[DFT (r2SCAN)] Ba₄MgZn₃Ge₄ (Imm2): mean distance from Mg to its 3 nearest neighbours = 2.645 Å